crystal, space group, functional, incompressibility [GPa]
GeLi₂O₄Rb₂, P-1, DFT-r2SCAN, 48
SbSe₃Y₄, R-3m, DFT-r2SCAN, 77
La4AgTe3, P2/c, DFT-r2SCAN, 54
DyNi₄Si, Cmmm, DFT-r2SCAN, 172
BaCdGa4O8, Imm2, DFT-r2SCAN, 101
AuCa₃Ge₃, C2/m, DFT-r2SCAN, 56
AlSr₃Zn₃, C2/m, DFT-r2SCAN, 31
La2SnO5, P21/c, DFT-r2SCAN, 117
BaCuS₃Y, Cmcm, DFT-r2SCAN, 58
PtTe₂Th₃, C2/m, r²SCAN+rVV10, 72
C₂DyMo, Pnma, DFT-r2SCAN, 210
Ca₃SiO₅ (tricalcium silicate), P6₃mc, DFT-r2SCAN, 105
RuP, Pnma, DFT-r2SCAN, 207
TeY₂, I4/mmm, DFT-PBEsol, 65
Al₂Ta, Pnma, DFT-r2SCAN, 150
Li5H4, P-3m1, r²SCAN+rVV10, 31